Simulation summary

| Crystal | Symmetry | Functional | RMS Fermi velocity vF,rms [10⁵ m/s] |
|---|---|---|---|
| BaBiHg2 | Pnma | r2SCAN | 4.75 |